Computed values

MgNiN (space group P4/mmm) was studied in r²SCAN, where its atomic volume equals 11.5 Å^3/atom. Within r²SCAN, Co5Pt (space group P4/mmm) is found to have a Co 3d PDOS at E_F (states/eV/Co atom) of 0.74 and a Pt 5d PDOS at E_F (states/eV/Pt atom) of 0.34.